Crystal  Symmetry  Case  Method  Result
ScZr4N4  I4/m  -  r2SCAN meta-GGA  shortest Zr–N distance 2.19 angstrom; shortest Sc–N distance 2.29 angstrom
C14H28N2O8  P-1  -  r2SCAN+rVV10  mean net atomic charge of C from Bader analysis 0.59 e; mean net atomic charge of H from Bader analysis 0.15 e; mean net atomic charge of O from Bader analysis -1.27 e; mean net atomic charge of N from Bader analysis -1.11 e
ZnMnRuO6  P42nm  ruthenium-99 Mössbauer spectra  r2SCAN meta-GGA  isomer shift at Ru nuclei with respect to a metallic Ru absorber 0.22 mm/s; Ru quadrupole interaction eQV_zz -0.91 mm/s; electric field gradient Vzz at Ru -11.7 ×10²¹ V/m²; asymmetry parameter of the electric field gradient at Ru 0.46
SrPt5Sb2  Immm  antimony-121 Mössbauer spectra  r2SCAN meta-GGA  chemical isomer shift of antimony with respect to InSb 2.13 mm/s; Sb quadrupole interaction eQV_zz -7.35 mm/s; electric field gradient Vzz at Sb 16.8 ×10²¹ V/m²; asymmetry parameter of the electric field gradient at Sb 0.12
CsCuH2  R-3m  -  r2SCAN meta-GGA  electric field gradient Vzz at Cs 15.3 ×10²¹ V/m²; asymmetry parameter of the electric field gradient at Cs 0.45; abs(CQ) for Cs 1.27 MHz; highest pure quadrupole resonance frequency of cesium 0.266 MHz; electric field gradient Vzz at Cu 4.43 ×10²¹ V/m²; asymmetry parameter of the electric field gradient at Cu 0.31
SrMoF7  P21  -  r2SCAN+U  mean local plus induced spin moment per Mo atom 1 μ_B
ZrPd5  C2/m  -  r2SCAN meta-GGA  average Bader volume of Zr 12.3 Å^3; average Bader volume of Pd 16.4 Å^3
TiMnAs  P-62m  -  r2SCAN meta-GGA  shortest Mn–As distance 2.44 angstrom; shortest Ti–As distance 2.66 angstrom
CaCr3O(PO4)3  P21/m  -  r2SCAN+U  bulk-to-shear modulus ratio 1.86; P-wave velocity VP 7.37 km s⁻¹; transverse elastic wave velocity vt 4.13 km s⁻¹; average sound velocity 4.59 km s⁻¹; Debye temp. 603 K; minimum lattice thermal conductivity 1.7 W m-1 K-1
La2Cu15Al2  R-3m  -  r2SCAN meta-GGA  NN Cu–Cu separation 2.46 angstrom; NN Al–Al separation 2.60 angstrom; shortest La–Cu distance 3.07 angstrom
K2TlInCl4  P2/m  -  r2SCAN+rVV10 shifted to the HSE06 gap  energy at which direct absorption first reaches 1 per micrometre 4.10 eV; calculated absorption onset energy minus bandgap 0.18 eV; energy at which direct absorption first reaches 10 per micrometre 4.35 eV; coefficient of direct absorption for 589 nm light 0.00 per μm; theoretical maximum power conversion efficiency of a 0.5 μm thick solar cell from direct absorption 0.0 %
La6Sb3As2Te  C2/m  antimony-121 Mössbauer spectra  r2SCAN+rVV10  average isomer shift relative to InSb 1.09 mm/s
K2PuI4Cl2  C2/m  -  r2SCAN+rVV10 shifted to the HSE06 gap  calculated absorption onset energy minus bandgap 0.27 eV; energy at which direct absorption first reaches 10 per micrometre 2.36 eV; coefficient of direct absorption for 589 nm light 7.1 per μm; theoretical maximum power conversion efficiency of a 0.5 μm thick solar cell from direct absorption 23.7 %
Ir2VSi  P4/mmm  -  r2SCAN meta-GGA  bulk resistivity times mean free path along the axis where the product is largest 16.9 ×10⁻¹⁶ Ω m²
CaMnF4  C2/c  -  r2SCAN+U  11 component of the elastic stiffness tensor in Voigt notation 146 GPa; 12 component of the elastic stiffness tensor in Voigt notation 47.8 GPa; 13 component of the elastic stiffness tensor in Voigt notation 71.1 GPa; 22 component of the elastic stiffness tensor in Voigt notation 115 GPa; 23 component of the elastic stiffness tensor in Voigt notation 34.1 GPa; 33 component of the elastic stiffness tensor in Voigt notation 105 GPa
GaSiS3  P-31m  -  r2SCAN+rVV10  electric field gradient Vzz at Ga -0.72 ×10²¹ V/m²; asymmetry parameter of the electric field gradient at Ga 0.00; abs(CQ) for Ga 2.96 MHz; highest pure quadrupole resonance frequency of gallium 1.48 MHz; electric field gradient Vzz at Si -3.82 ×10²¹ V/m²; asymmetry parameter of the electric field gradient at Si 0.00